DFT results

| crystal | symmetry | system | functional | mean lattice thermal conductivity at 300 K [W/(m K)] | lattice thermal conductivity across the c axis at 300 K [W/(m K)] | lattice thermal conductivity along the c axis at 300 K [W/(m K)] | mean lattice thermal conductivity at 300 K with a single isotope of each element [W/(m K)] | measured |
|---|---|---|---|---|---|---|---|---|
| zinc aluminate spinel | Fd3̄m, No. 227 | -0.5% biaxial strain in the (001) plane | r2SCAN | 30.76 | 30.59 | 31.11 | 31.68 | unstrained ZnAl2O4 (Fd-3m): thermal conductivity = 27.3 W/(m K) (ceramic, 97.0% dense, xenon flash) |